Task: estimate the r2SCAN+rVV10 result for triclinic RbBiHg2Br8 (space group P-1).
Answer: mean Rb Bader volume 30.4 Å³, mean Bi Bader volume 21.8 Å³, mean Hg Bader volume 23.8 Å³ and mean Br Bader volume 38.0 Å³

Task: estimate the r2SCAN result for cubic Hf3AuN (space group Pm-3m).
Answer: D(EF) with spin-orbit interaction 0.50 per eV per atom

Task: estimate the r2SCAN result for hexagonal ErCuIn (space group P-62m).
Answer: elastic constant C11 150 GPa, elastic constant C12 41.2 GPa, elastic constant C13 75.9 GPa, elastic constant C33 102 GPa and elastic constant C44 72.1 GPa

Task: estimate the r2SCAN result for Am3Si2B6O16 (space group P-1).
Answer: crystal binding energy relative to isolated atoms 6.49 eV per atom, D_calc 6.35 g/cm³ and ΔEf with SOC -2.803 eV per atom

Q: What does r2SCAN give for orthorhombic La6N3S4Br (space group Pnma)?
A: The E_f is -2.23 eV per atom.

Task: estimate the r2SCAN result for orthorhombic La5RhGe2 (space group Pbam).
Answer: mean La Bader volume 25.9 Å³, mean Rh Bader volume 33.2 Å³ and mean Ge Bader volume 35.6 Å³

Q: What does r2SCAN give for trigonal Ru2IrO6 (space group P321)?
A: The bulk resistivity times mean free path along the axis where the product is largest is 76.9 ×10⁻¹⁶ Ω m² and the current spin polarisation P is -16 %.

Task: estimate the r2SCAN result for orthorhombic Ti3VGa2 (space group Cmmm).
Answer: CIELAB lightness L* 77, a* coordinate in CIELAB color space 3, b* value -1 and chroma (C*ab) 3

Task: estimate the r2SCAN result for trigonal AcPaPt2Ge2 (space group P-3m1).
Answer: interband imaginary permittivity ε″ at 3 eV 13 and interband imaginary permittivity ε″ at 5 eV 10

Q: What does r2SCAN+rVV10 give for hexagonal InTa3Se6 (space group P63/mcm)?
A: The mean In Bader volume is 30.2 Å³, the mean Ta Bader volume is 14.2 Å³ and the mean Se Bader volume is 28.3 Å³.

Q: What does r2SCAN give for tetragonal Y2Pd14B5 (space group I41/amd)?
A: The reflectivity at 450 nm is 49 %, the reflectivity at 550 nm is 55 %, the reflectivity at 633 nm is 56 % and the reflectivity at 650 nm is 56 %.

Task: estimate the r2SCAN result for tetragonal SrPdPtGa2 (space group P4/nmm).
Answer: elastic shear modulus 23.1 GPa, E-modulus 64.2 GPa, lateral contraction ratio ν 0.39, D_calc 8.86 g/cm³, bulk modulus 98.7 GPa and A^U 1.3